Formula & Space group & Functional & Computed band gap [eV] \\
\hline
Ru3Co2Al5 & C2/m & GGA-PBEsol & 0.00 \\